[harmonic transition-state theory on RPBE//rev-vdW-DF2] decomposition of adsorbed CNH into adsorbed NH and adsorbed C on Al/Cu-terminated θ-CuAl₂(101): base-10 logarithm of the forward reaction rate constant in s⁻¹ at 200 °C = 3.7, base-10 logarithm of the forward reaction rate constant in s⁻¹ at 300 °C = 5.3, base-10 logarithm of the forward reaction rate constant in s⁻¹ at 400 °C = 6.5
[HSE06] interface model of orthorhombic Hf₀.₅Zr₀.₅O₂(100) on a-SiO₂, Si atom (bonded to 4 O at 1.56 to 1.69 Å; 2.9 Å from the defect's centre; 1.0 Å into the amorphous SiO2 from the interface) at an O vacancy with added Cl (charge +1; 0.1 Å into the amorphous SiO2 from the interface) in a stack (remark: one small model of the interface; the alloy is an ordered stand-in): q_IAO(Si) in the ground state = 1.75 e
[ωB97M(2) with measured sublimation enthalpies and rev-vdW-DF2's formation energy of the solid] reaction Sc(acac)3(g) + 1/3 Si3H8(g) → ScSi(s) + 9/4 CH3C(O)CHCCH2(g) + 15/4 CO(g) + 61/12 H2(g), acac: acetylacetonate (remark: the same calculation in ωB97M-V missed its lab check): 298 K reaction enthalpy = 12.73 eV
[ωB97X-D3(BJ)] gas-phase proton-transfer reaction Sn(CH₃)₂I₂ + HI → Sn(CH₃)I₃ + CH₄: singlet TS entropy relative to isolated reactants (T = 298 K, p = 1 bar) = -150.2 J/(mol K), ZPE contribution to ΔH‡ relative to the separated reactants on the singlet surface = 0.9 kJ/mol
[r2SCAN] zinc-blende GeSi, W(Ge), ordered model, charge -2: d(W–Si) for the 4 closest Si atoms = 2.38 Å, W–Si stretching force constant for the 4 nearest Si neighbors = 12.0 eV/Å²
[PBEsol] (Ge, Ti):Hf₀.₅Zr₀.₅O₂, antipolar orthorhombic Pbca, Ge/(all cations) = 3.12%, Ti/(all cations) = 3.12%, stress-free, one quasi-random Hf15Zr15GeTiO64 cell (remark: not checked against measurements): E − E_Pca2_1 = -3.0 meV per formula unit
[RPBE//rev-vdW-DF2] SiCl₄(ads) → SiCl₃(ads) + Cl(ads) on Si-terminated TaSi₂(101̄2), CH₃O-precovered at 6.5 nm⁻², 1.53 nm² cell (remark: the barrier may be too high, as the path starts above the reactants' lowest state; the surface itself rearranges; the layer rearranges into a higher form than its reference, and a lower one may exist; the barrier may be too low, as DFT didn't follow the whole path): energy of the activated complex relative to the reactant in the gas phase = 2.21 eV
[HSE06] A-La₂O₃, Mn(La), charge -1, spin 5/2, about C3v symmetry, nucleus: La with 7 O at 2.35 to 2.81 Å, 5.52 Å from the atom with the most spin: ∫(ρ↑ − ρ↓) dV over the atom's Voronoi cell = 0.002 electrons
[binary-encounter-Bethe (BEB) theory on G0W0 levels//ωB97X-D3(BJ)] gaseous Au(N2), name: (dinitrogen)gold (remark: not checked against measurements): electron-impact ionization rate constant (Maxwellian EEDF, Te = 2 eV) = 3.9e-16 m³/s, electron-impact ionization rate constant (Maxwellian EEDF, Te = 3 eV) = 2.8e-15 m³/s, electron-impact ionization rate constant (Maxwellian EEDF, Te = 5 eV) = 1.6e-14 m³/s, electron-impact ionization rate constant (Maxwellian EEDF, Te = 10 eV) = 7.5e-14 m³/s
[r2SCAN] amorphous multicomponent oxide with In, Ga and Zn cations in a mole ratio of 1:4:1, In atom (bonded to 5 O; 3.41 Å from the defect) at interstitial H (charge -1; as a hydroxyl; nearest metals Ga at 2.4 Å, In at 2.7 Å, Ga at 3.0 Å, Ga at 3.3 Å and Ga at 3.4 Å) (remark: not checked against measurements; a learned potential made the glass; metals trap two of the electrons, and in HSE06 such forms are almost never as stable as charge +1; includes a lasting rearrangement of the glass; without the cell's charged background, about 0.2 eV higher per unit of positive charge; with the core hole its sign may differ): initial-state contribution to the In 1s binding energy shift from the average over In atoms in the defect-free film = -0.10 eV, defect-induced initial-state shift in the In 1s binding energy of the same atom = 0.23 eV
[r2SCAN] NiGa [No. 221], (1 1 0) surface plane, 16.3 Å slab, relaxed in the 1×1 cell, cut between atomic planes 2.03 Å apart, with Ni and Ga outermost on both sides, for the Ni atom 2.23 Å below the outermost atom: z − z_bulk (z along the outward surface normal) = -0.05 Å, lateral atomic relaxation from the bulk-truncated position = 0.00 Å, net Bader charge = -0.33 e, shortest nickel-gallium distance = 2.465 Å
[PBEsol] Pt [No. 225], Sn solute substituting for Pt at the 60° dislocation with Burgers vector 1/2⟨110⟩, Burgers vector 1/2⟨110⟩, line along ⟨110⟩, glide plane (111), one defect per 8.3 Å of line: dNN(Sn) at the dislocation core = 2.68 Å, Löwdin charge on Sn at the dislocation core = -0.20 e, distance of the lowest-energy site from the dislocation core centre = 2.2 Å, excess Voronoi cell volume at its preferred segregation site in the solute-free core = 7.7 %
[RPBE] Pd at the Σ19 (331)[1-10] symmetric tilt grain boundary in fcc Cu, one solute atom per 1.11 nm² (remark: only its sign in r2SCAN was checked against measurements): change in ideal work of separation per segregant atom, Rice-Wang thermodynamic model, segregant at its most favourable site on either fracture surface (negative if embrittling) = 0.06 eV
[HSE06 ΔSCF on r2SCAN+rVV10 geometries] α-Al₂O₃ with a hydroxylated (0001) facet carrying terminal OH at 5.1 nm⁻² and bridged OH at 5.1 nm⁻², Si atom (in C3H9Si; bonded to 3 C, and to O of the surface) of the adsorbed product of the step O-H* + SiMe3(NMe2) → O-SiMe3* + HNMe2, coverage 0.73 per nm² (remark: its lab check passed, but had no case like this; the product may have lower forms): Si 2p3/2 binding energy (referenced to the vacuum level of the adsorbate-free surface, calibrated to one measured line) = 105.75 eV
[a mean-field microkinetic model on rev-vdW-DF2 (worse than guessing on published processes)] thermal ALD of Ru on Ru(0001) from Ru(chd)(CO)3, then CH3OH, doses: 10 Pa for 2 s then 100 Pa for 10 s, with 5 s purges, chd: 1,3-cyclohexadiene (remark: this model missed its lab check; the model has no sink for the precursor's carbon, so any that stays limits growth; by-products leave only because the model's crowding weakens their binding; unlimited, CVD-like growth from an endless supply of gas, with solid C favoured; not yet steady): net growth per cycle (GPC) of Ru at 300 °C = 100 atoms/nm²
[r2SCAN+rVV10] adsorbed magnesium cluster of 4 atoms on single-layer MoTe₂, lowest form found, unreacted with the surface (remark: this method missed its lab check): Eb/n relative to isolated adatoms (positive = attractive) = 0.40 eV, energy per metal atom referenced to the bulk phase of the metal = 1.07 eV, cohesive energy per atom of the adsorbed cluster, including its bonding to the surface, vs. free atoms (positive = bound) = 0.75 eV, E_2 + E_2 − EN (adsorbed clusters, N the total number of atoms) = 0.84 eV
[r2SCAN+rVV10] one Na atom on suspended single-layer 1H-WS₂ with two adjacent S2 double vacancies, each an empty column, where it lands: distance of closest approach between Na and S atoms = 3.16 Å
[harmonic transition-state theory on rev-vdW-DF2] reaction MoH2(EtCp)2* + H* → MoH(EtCp)2* + H2* on Mo(110) precovered with 9.1 H per nm², 1.75 nm² cell (remark: this method missed its lab check on clean surfaces' barriers; an adsorbate's ring lies on the surface, and has nearly left its metal; the barrier may be too high, as the path starts above the reactants' lowest state; may be too fast, as any rise to the separated fragments isn't counted): common logarithm of the rate constant of the forward reaction in s⁻¹ per site, at 200 °C and unit coverages = -12.7, common logarithm of the rate constant of the forward reaction in s⁻¹ per site, at 300 °C and unit coverages = -8.1, common logarithm of the rate constant of the forward reaction in s⁻¹ per site, at 400 °C and unit coverages = -4.9
[r2SCAN+rVV10] polar o-ZrO₂ co-doped with cation-site Gd (12.5%) and anion-site F (6.25%), stress-free, one quasi-random Zr28Gd4O60F4 cell, uniform polarization reversal through the tetragonal structure (remark: the tetragonal structure is distorted; 4f levels left out): transition-state volume per cation = 34.99 Å3, calculated band-gap energy (at the transition state) = 4.46 eV
[rev-vdW-DF2] Ta in place of one Co atom 1.9 Å below the Co/Si-terminated CoSi2(110) surface, Ta relaxes off the site (remark: this method missed its lab check on pure metals; metastable, as the impurity lies lower away from the site): E_sub (Ta from Ta(s), Co to FM Co(s)) = 1.86 eV
[HSE06 on r2SCAN geometries] non-crystalline In-Ga oxide of metal composition In:Ga = 2:1, O atom (bonded to 2 In and 2 Ga; 2.84 Å from the defect) at an O vacancy holding two H (charge 0; as two H on metals; the missing O was bonded to 2 In and 2 Ga; nearest metals In at 1.9 Å, Ga at 2.1 Å, In at 2.1 Å, Ga at 2.9 Å and Ga at 3.4 Å) (remark: such values missed their lab check; a learned potential made the glass; includes a lasting rearrangement of the glass): electric quadrupole coupling constant C_Q of the O-17 nucleus = 2.01 MHz
[detailed balance with unit sticking on r2SCAN+rVV10//rev-vdW-DF2] AlClF₂ adspecies on the Al termination of Ni₂Al₃(101̄1) (remark: the same calculation in rev-vdW-DF2 missed its lab check on binding energies): log10(k_des/s⁻¹) at 200 °C = -12.1, log10(k_des/s⁻¹) at 300 °C = -7.1, log10(k_des/s⁻¹) at 400 °C = -3.5
[r2SCAN+rVV10//rev-vdW-DF2] MoCl₄(a) → MoCl₃(a) + Cl(a) on Si-terminated Mo₃Si(110) predosed to a coverage of 14.8 H atoms/nm², 1.35 nm² cell (remark: the same calculation in rev-vdW-DF2 missed its lab check on clean surfaces' barriers; the saddle has no imaginary mode on a rigid slab; the layer rearranges into a higher form than its reference, and a lower one may exist): energy of the activated complex relative to the reactant in the gas phase = -2.47 eV, change in transition-state energy from the clean surface, with both energies relative to the gas = 0.39 eV
[harmonic transition-state theory on RPBE//rev-vdW-DF2] dissociation of adsorbed Rh(CH₂CHCH₂)(CO)₂ to adsorbed Rh(CH₂CHCH₂)(CO) and CO on the Rh(111) surface with NH preadsorbed at a coverage of 6.0 nm⁻², 1.01 nm² cell (remark: the layer rearranges into a higher form than its reference, and a lower one may exist; may be too fast, as any rise to the separated fragments isn't counted): base-10 logarithm of the forward reaction rate constant in s⁻¹ at 200 °C = 11.5, base-10 logarithm of the forward reaction rate constant in s⁻¹ at 300 °C = 11.7, base-10 logarithm of the forward reaction rate constant in s⁻¹ at 400 °C = 11.9, log10 γ (reaction probability per gas-phase collision with the surface, no blocking by the layer, 300 °C) = -3.3
[r2SCAN] hafnon (HfSiO₄), Tiᵢ: nearest-neighbour Ti–O distance, charge state +4 = 1.75 Å, nearest-neighbour Ti–O distance, charge state +3 = 1.97 Å, nearest-neighbour Ti–O distance, charge state +2 = 2.04 Å, nearest-neighbour Ti–O distance, charge state -1 = 1.93 Å, nearest-neighbour Ti–O distance, charge state -2 = 2.02 Å
[r2SCAN ΔSCF on HSE06 geometries] amorphous HfO2 on amorphous InGaZn4O7, O atom (bonded to 1 H at 1.01 Å, 1 Zn at 1.99 Å and 2 Hf at 2.13 to 2.66 Å; bonded to the added H; 0.4 Å into the amorphous HfO2 from the interface) at a Zn vacancy with added H (charge -1; 1.4 Å into the amorphous InGaZn4O7 from the interface) in a stack (remark: atoms' shifts narrowly missed their lab check; one small model of the interface; includes a wider rearrangement of the stack; the passivant doesn't stay bonded at the defect): change in the same atom's O 1s binding energy on introducing the defect = 1.35 eV
[ωB97M-V//r2SCAN+rVV10] β-Si₃N₄(0001) terminated with 6.0 NH₂ and 6.0 NH groups per nm², reaction N-AlCl2* + NH3 + NH3 → N-AlCl(NH2)* + NH3·HCl (co-reactant's ligand exchange; following N-H* + AlCl3 → N-AlCl2* + HCl; the grafted Al is bonded to one N and two NH2 of the surface), 1.50 nm² cell (remark: r2SCAN+rVV10 missed its lab check on barriers; other bonds change too; the saddle covers only part of the step): Ea from an intermediate = 0.59 eV, transition-state energy relative to the separated reactants = -0.34 eV, barrier for the back reaction out of an intermediate = 0.61 eV
[HSE06] Mg₃CdTe₄ [No. 215], Ta(Mg), an ordered alloy (remark: spin-orbit coupling matters here, and is left out; less sure for a partly filled d or f shell; a charge may not be stable; the host's gap may be too narrow): (2+/3+) defect level above the top of the valence band = 0.20 eV, (2+/3+) defect level below the bottom of the conduction band = 2.55 eV, (-/0) defect level above the top of the valence band = 2.66 eV, (-/0) defect level below the bottom of the conduction band = 0.09 eV
[LAK on r2SCAN geometries] InGaZnO₄ (amorphous, quench rate = 3 K/ps), O atom (bonded to 3 In and 1 Ga at 1.80 to 2.52 Å), defect-free, quenched sample 6 (remark: such values missed their lab check; a learned potential made the glass; the sign means little, as η is near 1): electric quadrupole coupling constant C_Q of the O-17 nucleus = -2.13 MHz
[binary-encounter-Bethe (BEB) theory on G0W0 levels//ωB97X-D3(BJ)] gaseous CrO2H2, name: dihydridodioxochromium (remark: not checked against measurements): peak electron-impact total ionization cross section (TICS) = 7.13 Å², electron energy at the ionization cross section maximum = 96 eV
[r2SCAN+rVV10//rev-vdW-DF2] Ir(CH₂CHCH₂)(CO)₃* → Ir(CH₂CHCH)(CO)₃* + H* on Ir(211) precovered with 7.7 CO/nm², 1.82 nm² cell (remark: the same calculation in rev-vdW-DF2 missed its lab check on clean surfaces' barriers; only an estimate, as no saddle converged): energy of the activated complex relative to the reactant in the gas phase = -2.27 eV
[PBEsol ΔSCF on r2SCAN+rVV10 geometries] fluorinated m-HfO₂(1̄11) at a coverage of 18.3 F atoms nm⁻², O atom (bonded to H and O, and to Hf of the surface; donating an H bond to F) of intact adsorbed H2O2, coverage 0.76 per nm² (remark: its lab check passed, but had no case like this; the surface is metastable, as it has a lower form; a bond of the surface opens; less sure, as electrons probably drifted into a level that the hole pulls down): O 1s binding energy (referenced to the vacuum level of the adsorbate-free surface, calibrated to one measured line) = 541.46 eV, EB(O 1s) − EB(substrate O 1s) = 3.63 eV